DFT results

- Si vacancy near the interface of SiO2 on 4H-SiC(11-20), 5.3 Å into the 4H-SiC from interface 2, at a site bonded to 4 C: HISS (remark: one site in one model; the defect moves or rebonds away from this site; the same calculation in HSE06 missed its lab check) ε(+2/+1) − E_VBM, 4H-SiC 1.42 eV, ε(+1/0) − E_VBM, 4H-SiC 2.29 eV, ε(0/-1) − E_VBM, 4H-SiC 1.92 eV